Simulation summary

orthorhombic AcUPO2 (Cmcm)
functional: DFT-HSE06
remark: HSE06 closes the semilocal gap, though in our runs on magnetic salts it nearly always widened so narrow a gap, so its electrons may have settled in another state
calculated Eg: 0.0 eV

monoclinic VAuGa (C2/m)
functional: DFT-r2SCAN
resistivity–mean free path product along the worst axis: 39.0 ×10⁻¹⁶ Ω m²

monoclinic Ba3Ag4Ga2 (C2/m)
functional: DFT-r2SCAN
Fermi-level DOS projected onto Ba 5d orbitals (per eV per Ba atom): 0.62
Fermi-level DOS projected onto Ag 4d orbitals (per eV per Ag atom): 0.045
Fermi-level DOS projected onto Ga 4s orbitals (per eV per Ga atom): 0.043
Fermi-level DOS projected onto Ga 4p orbitals (per eV per Ga atom): 1.32

Mo2Pd6Ag (P-6m2)
functional: DFT-r2SCAN
ΔEf: 0.0 eV/atom

Mg8RhPd2 (C2/m)
functional: DFT-r2SCAN
ΔEf: -0.4 eV/atom

Nd4Re2O11 (P42/n)
functional: DFT-r2SCAN
conduction-band effective mass: 17.00 m_e

trigonal CsRbTiF6 (P312)
functional: DFT-r2SCAN
magnitude of e²qQ/h at the Rb site: 21.7 MHz
highest nuclear quadrupole resonance frequency of rubidium: 10.8 MHz
electric field gradient (EFG) Vzz at titanium nuclei: 0.52 ×10²¹ V/m²
ηQ(Ti): 0.00
magnitude of e²qQ/h at the Ti site: 3.13 MHz
highest nuclear quadrupole resonance frequency of titanium: 0.671 MHz

SiH4Se (Amm2)
functional: r²SCAN+rVV10
atomic volume: 16 Å³/atom

Zn3Ga2Al (P63/mmc)
functional: DFT-r2SCAN
density of states at the Fermi energy: 0.33 per eV per atom

monoclinic Hf5ZrN3 (C2/m)
functional: DFT-r2SCAN
shortest Hf–N distance: 2.22 Å
shortest Zr–N distance: 2.24 Å

tetragonal V5B2S (I4/mcm)
functional: DFT-r2SCAN
mean net atomic charge of V from Bader analysis: 0.89 e
mean net atomic charge of B from Bader analysis: -1.39 e
mean net atomic charge of S from Bader analysis: -1.68 e

monoclinic Cs3HfF7 (Cm)
functional: DFT-r2SCAN
shortest Hf–F distance: 2.03 Å
shortest Cs–F distance: 2.86 Å

TiPd6Cu2 (C2/m)
functional: DFT-r2SCAN
electric field gradient (EFG) Vzz at titanium nuclei: -1.92 ×10²¹ V/m²
ηQ(Ti): 0.53
magnitude of e²qQ/h at the Ti site: 11.4 MHz
highest nuclear quadrupole resonance frequency of titanium: 2.38 MHz
electric field gradient (EFG) Vzz at copper nuclei: -2.08 ×10²¹ V/m²
ηQ(Cu): 0.26

orthorhombic La5AgTi2O7S5 (Pnma)
functional: r²SCAN shifted to the HSE06 gap
refractive index n along [100] at λ = 589 nm: 2.51
index of refraction along b at a wavelength of 589 nm: 2.52
nc(589 nm): 2.57

tetragonal BaCu2F8 (I-4)
functional: r²SCAN shifted to the HSE06 gap
long-wavelength index of refraction: 1.64
ε∞: 2.70
refractive index n (λ = 589 nm): 1.68
birefringence Δn at long wavelengths: 0.192
optical anisotropy Δn (589 nm): 0.217
νd: 23

orthorhombic Cs2Sn2O3 (Pnma)
functional: r²SCAN+rVV10 shifted to the HSE06 gap
long-wavelength index of refraction: 1.96
ε∞: 3.86
refractive index n (λ = 589 nm): 2.06
birefringence Δn at long wavelengths: 0.064
optical anisotropy Δn (589 nm): 0.087
νd: 13

Rb3PaPu3S8 (R-3m)
functional: r²SCAN+rVV10
in-plane (ab) electron effective mass: 38 m_e

tetragonal Bi2CdO2Se2 (P42/nmc)
functional: r²SCAN shifted to the HSE06 gap + SOC
index of refraction at 589 nm for light polarized perpendicular to the c-axis: 3.92
nc(589 nm): 3.41

hexagonal Ca2Ir12Si7 (P-6), Ir-193 Moessbauer spectrometry
functional: DFT-r2SCAN
site-averaged isomer shift δIS (rel. to Ir metal): -0.44 mm/s

tetragonal Ba9In4N (I4/m)
functional: DFT-r2SCAN
electric field gradient (EFG) Vzz at nitrogen nuclei: 1.69 ×10²¹ V/m²
ηQ(N): 0.00
magnitude of e²qQ/h at the N site: 0.834 MHz
highest nuclear quadrupole resonance frequency of nitrogen: 0.625 MHz

triclinic CaCuHg2F8 (P-1)
functional: DFT-HSE06
calculated Eg: 4.0 eV

tetragonal BaRhAgSb2 (P4/nmm)
functional: r²SCAN+rVV10
width of the photon-energy range with hyperbolic dispersion: 0.00 eV
average interband ε₂ between 800 and 2500 nm: 21

Y2AuAs (Cmcm)
functional: DFT-r2SCAN
electric field gradient (EFG) Vzz at arsenic nuclei: 0.85 ×10²¹ V/m²
ηQ(As): 0.68
magnitude of e²qQ/h at the As site: 6.39 MHz
highest nuclear quadrupole resonance frequency of arsenic: 3.44 MHz

orthorhombic La2MgSi3 (Fmmm)
functional: DFT-r2SCAN
plasma frequency: 2.34 eV
rms Fermi velocity ⟨v_F²⟩^(1/2): 4.24 ×10⁵ m/s
ρ0 × λ: 40.3 ×10⁻¹⁶ Ω m²
lowest free-carrier plasma energy: 2.09 eV
Drude plasma energy (maximum over directions): 2.65 eV
resistivity–mean free path product along the best axis: 32.4 ×10⁻¹⁶ Ω m²

monoclinic W3O6(P2O7) (P21/m)
functional: DFT-HSE06
highest W on-site moment magnitude within atom-centered spheres: 0.60 μB

monoclinic CsCaCuH4 (P21/m)
functional: r²SCAN shifted to the HSE06 gap
long-wavelength index of refraction: 1.94
ε∞: 3.76
refractive index n (λ = 589 nm): 2.02
birefringence Δn at long wavelengths: 0.027
optical anisotropy Δn (589 nm): 0.037
νd: 15

orthorhombic MgIr3Al2 (Cmmm)
functional: DFT-r2SCAN
imaginary part of the dielectric constant due to interband transitions at 0.5 eV: 33
imaginary part of the dielectric constant due to interband transitions at 0.75 eV: 17
imaginary part of the dielectric constant due to interband transitions at 1 eV: 8.6
imaginary part of the dielectric constant due to interband transitions at 1.25 eV: 6.2
imaginary part of the dielectric constant due to interband transitions at 1.5 eV: 7.9
imaginary part of the dielectric constant due to interband transitions at 2 eV: 13

triclinic Ce6IrBr10 (P-1)
functional: r²SCAN+U
occupation n_4p per Br atom: 5.4
centre of gravity of the occupied Br 4p states with respect to the top of the valence band: -4.97 eV

half-Heusler NbRhSn
functional: DFT-r2SCAN
r2SCAN gap without SOC: 0.88 eV

tetragonal Co4ZnGa5 (P4/mmm)
functional: DFT-r2SCAN
electric field gradient (EFG) Vzz at zinc nuclei: -1.21 ×10²¹ V/m²
ηQ(Zn): 0.00
magnitude of e²qQ/h at the Zn site: 3.58 MHz
highest nuclear quadrupole resonance frequency of zinc: 1.07 MHz

RbSi3BO8 (C2)
functional: DFT-r2SCAN
ΔEf: -2.9 eV/atom

tetragonal YCu2Au4 (I4/mmm)
functional: DFT-r2SCAN
average interband ε₂ between 800 and 2500 nm: 42